First-principles data

Within SevenNet-0 (machine-learned potential), CoPtNi2Si4 in P21/m is found to have a bulk modulus of 171 GPa. MnPdPt₂Ni₄ in Pmm2, orthorhombic was studied in PET-OMat-S (machine-learned potential), where its bulk modulus equals 169 GPa. Within optB88-vdW, ordered GeS₀.₅Se₀.₅ in P2₁/c, monoclinic is found to have a bulk modulus of 33 GPa. Within PET-OMat-S (machine-learned potential), In₃AlAs₃Bi in R3m, rhombohedral is found to have a bulk modulus of 44 GPa. CaAl2Si2-type BaCd₂As₂ was studied in PET-OMAD-S (machine-learned potential), where its bulk modulus equals 47 GPa. PTaO₄ in Cmmm, orthorhombic was studied in DFT (PBEsol), where its bulk modulus equals 274 GPa. Sn₂TiGeS₄Se₄ in C2, monoclinic was studied in PET-OMAD-S (machine-learned potential), where its bulk modulus equals 15 GPa. Within SevenNet-l3i5 (machine-learned potential), ordered Mg₀.₅Hg₀.₅F₂ in Cmmm, orthorhombic is found to have a bulk modulus of 74 GPa.